Calculated properties

- LiCr5Te8 in F-43m: r2SCAN+rVV10 theoretical band gap in the presence of spin-orbit coupling 0.00 eV
- triclinic Ti₃VW in P-1: r²SCAN average Bader volume per Ti atom 13.2 Å³, average Bader volume per V atom 16.7 Å³, average Bader volume per W atom 24.7 Å³